{"formula": "CdI2-type titanium dichloride", "xc": "DFT (r2SCAN)", "density [g/cm³]": 2.84, "energy above competing phases [meV/atom]": 10, "cohesive energy [eV/atom]": 4.23, "measured": "density = 3.13 g/cm³ (C6)"}
{"formula": "As (arsenic)", "sg": "Pmmn", "xc": "DFT (r2SCAN)", "energy of formation [eV per atom]": 0.05, "measured": "As (yellow): formation enthalpy = 14.6 kJ/mol (298 K)"}
{"formula": "LiH4BO4 (lithium metaborate dihydrate)", "sg": "I-4", "xc": "DFT (r2SCAN)", "energy of formation [eV per atom]": -1.62, "measured": "LiH4BO4 (Pbca): formation enthalpy = -1627.5 kJ/mol, or -1.6867 eV/atom"}
{"formula": "UXeF9", "sg": "P-1", "xc": "r2SCAN+D4", "largest atomic moment [μB]": 0.85, "magnetisation [T]": 0.00, "lead of parallel spins over the best other order [meV per magnetic atom]": -1}
{"formula": "Sc(SO4)Br", "sg": "C2/c", "case": "gap: HSE06, wavelength: 589, thickness: 500", "xc": "r2SCAN+rVV10 with independent particles and HSE06's gap", "spread of the onset of absorption between polarisations [eV]": 0.30, "absorption coefficient at 589 nm [per μm]": 0.00, "electronic permittivity by independent particles": 3.17, "Abbe number": 31.9}
{"formula": "CaPbLu2O5", "sg": "Cmcm", "xc": "DFT (PBEsol)", "net moment [μB per atom]": 0.00}
{"formula": "ZrPtAl", "sg": "P-62m", "xc": "DFT (r2SCAN)", "density [g/cm³]": 9.78, "energy above competing phases [meV/atom]": -74, "cohesive energy [eV/atom]": 6.13, "states at Fermi level [per eV per atom]": 0.65}
{"formula": "VPO4·H2O", "sg": "C2/c", "xc": "a test of r2SCAN+rVV10's magnetic order (no splitting calculated)", "mean altermagnetic splitting in HSE06 [eV]": 0.000}
{"formula": "LiVI3", "sg": "R3c", "xc": "DFT (PBE)", "largest atomic moment [μB]": 2.64, "magnetisation [T]": 0.23, "lead of parallel spins over the best other order [meV per magnetic atom]": 9}
{"formula": "BaReO3Cl3", "sg": "P21", "xc": "DFT (r2SCAN)", "density [g/cm³]": 4.39, "energy above competing phases [meV/atom]": 34, "cohesive energy [eV/atom]": 4.74}
{"formula": "CrV2O7", "sg": "P-1", "xc": "DFT (r2SCAN)", "density [g/cm³]": 2.78, "energy above competing phases [meV/atom]": 41, "cohesive energy [eV/atom]": 5.62}
{"formula": "CuHgSCl", "sg": "Pmma", "xc": "hybrid DFT (HSE06)", "calculated band gap [eV]": 2.04, "measured": "CuHgSCl (orthorhombic): band gap = 1.52 eV (298 K)"}
{"formula": "Ba3PdPt5", "sg": "P-3m1", "xc": "DFT (r2SCAN)", "density [g/cm³]": 12.94, "energy above competing phases [meV/atom]": -7, "cohesive energy [eV/atom]": 5.13, "states at Fermi level [per eV per atom]": 0.38}
{"formula": "ThOF2 (thorium oxyfluoride)", "sg": "Pm", "xc": "DFT (r2SCAN)", "net moment [μB per atom]": 0.00}
{"formula": "Mg4Hg2CdF12", "sg": "P-31m", "xc": "the RPA on the volume (on PBEsol's orbitals)", "volume by the RPA [Å³ per atom]": 15.08}
{"formula": "LiSrVO4 (lithium strontium vanadate)", "sg": "Cc", "xc": "r2SCAN+rVV10", "remark": "without LO-TO splitting", "top optical phonon [cm⁻¹]": 909}